Simulation summary

Within rev-vdW-DF2, HCOOH* on Mo(110) with C5H5 preadsorbed at 2.3 nm⁻² (1.75 nm² cell) is found to have a minimum bond length from adsorbed-species oxygen to surface molybdenum of 2.07 angstrom, a minimum bond length from adsorbed-species carbon to surface molybdenum of 2.34 angstrom, a d<sub>max</sub>(O-C) within the adsorbate of 1.48 angstrom, an internal C-H bond length of the adsorbate of 1.13 angstrom and an internal O-H bond length of the adsorbate of 0.98 angstrom.